First-principles data

| crystal | case | method | remark | ΔE, separated reactants → adsorbed products [eV] | overall reaction energy, separated reactants to separated products [eV] | product desorption energy [eV] |
|---|---|---|---|---|---|---|
| amorphous HfO₂ slab terminated by 6.7 F per nm² | reaction F* + Hf(MeCp)2Me(OMe) → Me* + Hf(MeCp)2F(OMe) (Hf(MeCp)2Me(OMe) = methoxo(methyl)bis(methylcyclopentadienyl)hafnium), in-plane cell area 1.19 nm² | optB88-vdW//r²SCAN+rVV10 | not checked against measurements; one patch of a glass that a learned potential made; the slab has a lower form | -1.31 | 0.13 | 1.44 |